DFT results

| crystal | system | method | remark | result |
|---|---|---|---|---|
| ScFe2 on ZnO(10-10) | - | r2SCAN with HSE06 band edges | this method failed its lab check | electron injection barrier -0.55 eV; hole injection barrier 3.05 eV |
| CdSe (10-10)/YIr interface | - | r2SCAN with HSE06 band edges | this method failed its lab check | electron injection barrier -0.33 eV; hole injection barrier 1.74 eV |
| AlP (110)/ScZn12 interface | - | r2SCAN with HSE06 band edges | this method failed its lab check | electron injection barrier 0.59 eV; hole injection barrier 1.66 eV |
| P63/mmc Nb2GaC(0001) on Pnma YScO3(110) | - | r2SCAN+rVV10 with HSE06 band edges | this method failed a lab check: a barrier's change between two metals on one substrate | electron injection barrier 1.79 eV; hole injection barrier 4.51 eV |
| Fm-3m InTe(111) on P-3m1 SnSe2(0001) | - | r2SCAN+rVV10 with HSE06 band edges | this method failed a lab check: a barrier's change between two metals on one substrate | electron injection barrier 0.14 eV; hole injection barrier 1.13 eV |
| (001)-oriented TiSi contact on (111)-oriented silicon, with arsenic substituted for silicon at the interface | 1.95×10¹⁴ atoms/cm² | HSE06 hybrid DFT | an idealized interface; the same calculation in r2SCAN failed its lab check | electron barrier height 0.23 eV; hole barrier height 0.92 eV |
| AlGaAs2 (001)/HfGe2 interface | - | r2SCAN with HSE06 band edges | this method failed a lab check: a barrier's change between two contacts on one III–V crystal; this method failed a lab check: a barrier's change between two nitrides or other such compounds on Si or Ge | electron injection barrier 0.99 eV; hole injection barrier 0.75 eV |
| Im-3m Fe(100) on I4mm BaSrTi2O6(110) [perovskite (100)] | - | r2SCAN+rVV10 with HSE06 band edges | this method failed a lab check: a barrier's change between two metals on one substrate | electron injection barrier 0.73 eV; hole injection barrier 2.57 eV |